{"formula": "LaYScGaC", "sg": "Pmm2", "case": "2 + 2 superlattice", "xc": "DFT-PBEsol", "E_form [eV atom⁻¹]": -0.44}